With r2SCAN on PBEsol geometries, we obtain for randomly placed O atoms on N sites in Mo2N [I41/amd] (6.2 per 100 lattice sites, or 19% of the N sites) (remark: the perfect host distorts too; even the perfect host changes shape in PBEsol, so it may not keep this structure) a rough share of the projected density of states at the Fermi level (on Mo) of 95 %, a rough share of the projected density of states at the Fermi level (on N) of 4 % and a rough share of the projected density of states at the Fermi level (on O) of 1 %. With ωB97M-V/SMD//B3LYP-D4, we obtain for the aqueous cleavage of the Ga-P bond of Ga(OH)2(H2O)-PH2 (a cluster model of GaP) by H3PO4 (3 further explicit waters, etchant at 1 mol/L, a path on which the metal first binds the new group) (remark: this method missed its lab check; in ωB97M-V/SMD it lies below a neighboring minimum, so is no barrier from that side; includes the metal's uptake of water; the metal may hold too few waters) a Gibbs energy of the third transition state relative to the separated reactants (Ga-P breaks, 25 °C) of -26.6 kJ/mol.